FeNi4 in I4/m, (121) surface by r2SCAN (remark: on (121), O next to Fe, H to Fe and Ni) => dissociation barrier of adsorbed H₂O (r2SCAN) 0.82 eV, kinetic barrier to dissociative adsorption of H₂O gas with the r2SCAN meta-GGA 0.28 eV, ETS for H₂O dissociation in r2SCAN 0.278 eV
alpha-Zn2V2O7 in C2/c, Co on V's site by the study of a defect in HSE06 (with r2SCAN's lattice and size correction) => donor ionisation energy EC − ED calculated with HSE06 3.87 eV, defect acceptor charge transition level (CTL) relative to EV from the HSE06 hybrid functional 1.09 eV, HSE06 trap depth of the deepest defect level, relative to the nearest band edge 1.43 eV
Pd₆Se in Pnma, (101)-oriented surface by r2SCAN+rVV10 => electron work function 5.0 eV
CaHo2Te2Se2 in P2/m, (10-1) surface by r2SCAN+rVV10 => E_surf 0.6 J/m2
La2W2O9 in P-1, neutral W vacancy, W-rich by r2SCAN => energy of formation 12.8 eV
Ni₃Si₄ in R3̄m, (101̄1)-oriented surface, spin-unpolarized by r2SCAN => electron work function 4.8 eV
L12 ZrPt3 in Pm-3m, (111) surface, slab: large by r2SCAN => DFT-r2SCAN adsorption energy of atomic hydrogen -0.69 eV, ΔE_CO* (r2SCAN) -1.784 eV, atomic hydrogen adsorption energy minus CO adsorption energy from the r²SCAN meta-GGA 1.09 eV
MgSiAsP in I2₁2₁2₁, gold in an interstitial position (Auᵢ) by a hydrogen-like model (on r2SCAN's band mass) (remark: a hydrogen-like estimate) => donor energy level below the bottom of the conduction band 0.04 eV, trap depth of the deepest defect level, relative to the nearest band edge 0.04 eV
Sc3Te4 in R-3m by r2SCAN+rVV10 => magnetic moment per atom 0.0 μB/atom
Na₂PbIn₂O₆ in C2/m by r2SCAN => magnetic moment per atom 0.0 μB/atom
IrSi₂₉N₄₀ in P1, (010)-oriented surface by r2SCAN (remark: may be polar) => E_surf 2.5 J/m2
HfSnO₄ in P2/c, (111̄)-oriented surface by r2SCAN => ΔE_ads of undissociated H₂ at the r²SCAN level -0.21 eV